DFT results

Sc2InGaN4 [Amm2], -3.6% uniaxial strain along [100], other dimensions held by PBEsol -> E_strain 14.91 meV per atom, uniaxial stress (tension positive) -9.495 GPa
tetragonal dizirconium silicide (Zr2Si) [I4/mcm, no. 140], +1.6% biaxial strain parallel to (001), zero out-of-plane strain by PET-OMat-S (machine-learned potential) -> E_strain 8.967 meV per atom, mean in-plane stress σ_∥ (positive = tensile) 4.537 GPa
rhombohedral Mo2Ti3Si2C7 [R3m, no. 160], -0.75% (0001) biaxial strain by PBEsol -> E_strain 1.408 meV per atom, mean in-plane stress σ_∥ (positive = tensile) -2.369 GPa
alpha-zinc pyrovanadate, +0.75% [010]/[100] shear strain by r2SCAN -> E_strain 0.057 meV per atom, σ_shear 0.189 GPa
cubic Hf3N4 [I-43d], +3% uniaxial strain along [110] by PET-MAD-S 1.6 (machine-learned potential) -> E_strain 4.802 meV per atom, uniaxial stress (tension positive) 4.059 GPa
rhombohedral Ag2ScNaCl6 [R3, no. 146], +1.5% biaxial strain parallel to (0001), zero out-of-plane strain by r2SCAN -> E_strain 2.574 meV per atom, mean in-plane stress σ_∥ (positive = tensile) 1.111 GPa
orthorhombic HgP2 [Pna21, no. 33], -1.5% strain applied along the [001] axis by r2SCAN+D4+SOC -> E_strain 1.101 meV per atom, uniaxial stress (tension positive) -1.035 GPa
monoclinic indium niobate (InNbO4) [P2/c, no. 13], +3% [100]/[010] shear strain by r2SCAN -> E_strain 2.034 meV per atom, σ_shear 1.803 GPa
tetragonal IrDySi3 [I4mm, no. 107], +2% strain applied along the [100] axis by PET-OMat-S (machine-learned potential) -> E_strain 2.139 meV per atom, uniaxial stress (tension positive) 2.090 GPa
trigonal zinc oxide (ZnO) [P3m1, no. 156], +2.4% biaxial strain parallel to (0001), zero out-of-plane strain by PET-OMat-S (machine-learned potential) -> E_strain 12.53 meV per atom, mean in-plane stress σ_∥ (positive = tensile) 6.485 GPa
tetragonal Cu2SrBaS2F2 [P4mm, no. 99], +3.6% [110]/[001] shear strain by PBEsol -> E_strain 2.848 meV per atom, σ_shear 1.472 GPa
rhombohedral AlB6N4P3 [R3m, no. 160], +3% (0001) biaxial strain by r2SCAN -> E_strain 25.03 meV per atom, mean in-plane stress σ_∥ (positive = tensile) 13.94 GPa
chalcopyrite CuGaTe2 [I-42d], +3% uniaxial strain along [110], other dimensions held by PBEsol -> E_strain 7.034 meV per atom, uniaxial stress (tension positive) 2.731 GPa
GaAlInB2N5 [Cm], -0.8% biaxial strain in the (001) plane by r2SCAN -> E_strain 1.621 meV per atom, mean in-plane stress σ_∥ (positive = tensile) -3.486 GPa
tetragonal Al2PAs [P-4m2, no. 115], -3% (110) biaxial strain by PBEsol+D3 -> E_strain 14.85 meV per atom, mean in-plane stress σ_∥ (positive = tensile) -3.810 GPa
kesterite CZTSe [I-4, no. 82], +2% (001) biaxial strain by r2SCAN+D3(BJ)-ATM -> E_strain 4.035 meV per atom, mean in-plane stress σ_∥ (positive = tensile) 1.392 GPa